Simulation summary

La2N2Te2Ti (space group I4/mmm, tetragonal) / DFT (r2SCAN) / volume: 22 Å^3/atom
GdCoC2 (space group Cc) / DFT (PBEsol) / volume: 12 Å^3/atom
MnGeF6 (space group P-1) / DFT (PBEsol) / volume: 13 Å^3/atom
CSi5Sn2 (space group I-4, tetragonal), under biaxial strain of +2.4% in the (001) plane / DFT (r2SCAN) / volume: 20 Å^3/atom